Calculated properties

crystal, space group, method, elastic constant C44 [GPa], Poisson's ratio (Hill average), longitudinal speed of sound in a polycrystal [km/s], transverse speed of sound in a polycrystal [km/s], elastic Debye temperature [K]
rhombohedral Bi6 O8 Se1, R-3, MACE-MPA-0 (machine-learned potential), 13.85, 0.222, 2.434, 1.455, 178.8